{"compound": "orthorhombic CsI3", "space_group": "Pnma", "method": "r2SCAN + spin-orbit coupling", "valence spin splitting [meV]": 0.00, "valence spin splitting coefficient α [eV Å]": 0.00, "conduction spin splitting [meV]": 0.00, "conduction spin splitting coefficient α [eV Å]": 0.00}
{"compound": "orthorhombic Cs3InBi2", "space_group": "Ibam", "method": "r2SCAN + spin-orbit coupling", "valence spin splitting [meV]": 0.00, "valence spin splitting coefficient α [eV Å]": 0.00, "conduction spin splitting [meV]": 0.00, "conduction spin splitting coefficient α [eV Å]": 0.00}
{"compound": "monoclinic K2Sc2ZrSe6", "space_group": "C2/m", "method": "r2SCAN + spin-orbit coupling", "valence spin splitting [meV]": 0.00, "valence spin splitting coefficient α [eV Å]": 0.00, "conduction spin splitting [meV]": 0.00, "conduction spin splitting coefficient α [eV Å]": 0.00}
{"compound": "monoclinic K2USn2S6", "space_group": "C2/m", "method": "r2SCAN + spin-orbit coupling", "valence spin splitting [meV]": 0.00, "valence spin splitting coefficient α [eV Å]": 0.00, "conduction spin splitting [meV]": 0.00, "conduction spin splitting coefficient α [eV Å]": 0.00}
{"compound": "Cs3AcSb2O8", "space_group": "P-3m1", "method": "r2SCAN + spin-orbit coupling", "valence spin splitting [meV]": 0.00, "valence spin splitting coefficient α [eV Å]": 0.00, "conduction spin splitting [meV]": 0.00, "conduction spin splitting coefficient α [eV Å]": 0.00}
{"compound": "trigonal Cs2LiScI6", "space_group": "P-3m1", "method": "r2SCAN + spin-orbit coupling", "valence spin splitting [meV]": 0.00, "valence spin splitting coefficient α [eV Å]": 0.00, "conduction spin splitting [meV]": 0.00, "conduction spin splitting coefficient α [eV Å]": 0.00}
{"compound": "La5AlSi2O13", "space_group": "Pm", "method": "r2SCAN + spin-orbit coupling", "valence spin splitting [meV]": 0.00, "conduction spin splitting [meV]": 0.00}
{"compound": "KInI2", "space_group": "P4/mmm", "method": "r2SCAN + spin-orbit coupling", "valence spin splitting [meV]": 0.00, "valence spin splitting coefficient α [eV Å]": 0.00, "conduction spin splitting [meV]": 0.00, "conduction spin splitting coefficient α [eV Å]": 0.00}
{"compound": "orthorhombic ZnPdP2O7", "space_group": "Imma", "method": "r2SCAN + spin-orbit coupling", "valence spin splitting [meV]": 0.00, "valence spin splitting coefficient α [eV Å]": 0.00, "conduction spin splitting [meV]": 0.00, "conduction spin splitting coefficient α [eV Å]": 0.00}
{"compound": "monoclinic PbSiH2F8", "space_group": "C2/m", "method": "r2SCAN + spin-orbit coupling", "valence spin splitting [meV]": 0.00, "valence spin splitting coefficient α [eV Å]": 0.00, "conduction spin splitting [meV]": 0.00, "conduction spin splitting coefficient α [eV Å]": 0.00}
{"compound": "RbScSe4", "space_group": "P4/nbm", "method": "r2SCAN + spin-orbit coupling", "valence spin splitting [meV]": 0.00, "valence spin splitting coefficient α [eV Å]": 0.00, "conduction spin splitting [meV]": 0.00, "conduction spin splitting coefficient α [eV Å]": 0.00}
{"compound": "monoclinic Rb5NpS6", "space_group": "C2/m", "method": "r2SCAN + spin-orbit coupling", "valence spin splitting [meV]": 0.00, "valence spin splitting coefficient α [eV Å]": 0.00, "conduction spin splitting [meV]": 0.00, "conduction spin splitting coefficient α [eV Å]": 0.00}